Within DFT-r2SCAN, an In atom (neighbours O at 2.07, 2.10, 2.13, 2.22 and 2.23 Å; nearest metal Ga at 2.89 Å; 2.35 Å from the defect) at an O vacancy (charge +1; the missing O was bonded to 2 In and 1 Ga; nearest metals Ga at 1.7 Å, In at 2.3 Å, In at 2.4 Å, In at 3.1 Å and Ga at 3.5 Å) in amorphous InGaO_x (In/Ga = 3/1) (remark: not checked against measurements; a learned potential made the glass; this method's Ga and In couplings were 30 to 70% too small in two measured radicals; the isotropic part lacks core polarization; this form is never the stable one in HSE06) is found to have an isotropic part of the ¹¹⁵In hyperfine tensor of 111 MHz, a smallest-magnitude eigenvalue of the In-115 hyperfine matrix of 98.0 MHz, an A_mid(¹¹⁵In) (hyperfine principal value of intermediate magnitude) of 100 MHz and a ¹¹⁵In hyperfine interaction along the principal axis of strongest coupling of 135 MHz.

Within DFT-r2SCAN, an In atom (neighbours O at 2.05, 2.09, 2.13, 2.15 and 2.16 Å; nearest metal Zn at 3.03 Å; 2.49 Å from the defect) at an O vacancy holding one H (charge 0; as H on metal; the missing O was bonded to 1 In and 2 Ga; nearest metals Ga at 1.8 Å, Ga at 2.0 Å, In at 2.5 Å, In at 2.6 Å and Ga at 3.5 Å) in a-InGaZnO (In:Ga:Zn = 2:3:1) (remark: not checked against measurements; a learned potential made the glass; it may ionize in a larger cell; this method's Ga and In couplings were 30 to 70% too small in two measured radicals; the isotropic part lacks core polarization; this form is never the stable one in HSE06) is found to have an isotropic part of the ¹¹⁵In hyperfine tensor of 167 MHz, a smallest-magnitude eigenvalue of the In-115 hyperfine matrix of 166 MHz, an A_mid(¹¹⁵In) (hyperfine principal value of intermediate magnitude) of 166 MHz and a ¹¹⁵In hyperfine interaction along the principal axis of strongest coupling of 169 MHz.

An In atom (neighbours O at 2.03, 2.08, 2.08 and 2.08 Å; nearest metal Zn at 3.02 Å; 2.51 Å from the defect) at an O vacancy with one H 4.0 Å away (charge 0; as H on metal; the missing O was bonded to 3 In and 1 Ga; the metals nearest to the vacant site are In at 1.8 Å, In at 1.9 Å, In at 2.5 Å, In at 3.3 Å and In at 3.4 Å) in a-InGaZnO (In:Ga:Zn = 4:1:1) was studied in HSE06 on r2SCAN geometries (remark: not checked against measurements; a learned potential made the glass; it may ionize in a larger cell; this method's Ga and In couplings were 30 to 70% too small in two measured radicals; the isotropic part lacks core polarization; this form is never the stable one in HSE06), where its isotropic part of the ¹¹⁵In hyperfine tensor equals 47.1 MHz, its smallest-magnitude eigenvalue of the In-115 hyperfine matrix equals 45.0 MHz, its A_mid(¹¹⁵In) (hyperfine principal value of intermediate magnitude) equals 46.3 MHz and its ¹¹⁵In hyperfine interaction along the principal axis of strongest coupling equals 50.1 MHz.

An In atom (neighbours O at 2.06, 2.10, 2.16, 2.23 and 2.37 Å; nearest metal Zn at 3.14 Å; 4.61 Å from the defect) at an O vacancy (charge +1; the missing O was bonded to 2 In and 2 Zn; nearest metals Zn at 2.1 Å, In at 2.1 Å, Zn at 2.2 Å, In at 2.3 Å and Ga at 3.7 Å) in a-InGaZnO (In:Ga:Zn = 5:1:6) was studied in LAK on r2SCAN geometries (remark: not checked against measurements; a learned potential made the glass; the structure isn't a minimum in HSE06; it may ionize in a larger cell; the isotropic part lacks core polarization; this form is never the stable one in HSE06), where its isotropic part of the ¹¹⁵In hyperfine tensor equals 126 MHz, its smallest-magnitude eigenvalue of the In-115 hyperfine matrix equals 124 MHz, its A_mid(¹¹⁵In) (hyperfine principal value of intermediate magnitude) equals 125 MHz and its ¹¹⁵In hyperfine interaction along the principal axis of strongest coupling equals 130 MHz.